DFT results

SbTe (P-3m1), Sb-site Li (Li_Sb) (site 2 of 3), sublattice concentration 1/24 by r2SCAN+D3(BJ) → lattice parameter a 4.267 Å, length of lattice vector c 23.99 Å, ⟨d⟩ from the doped site to its 6 NNs 2.983 Å, per-atom volume change ΔV/V0 -2.311 %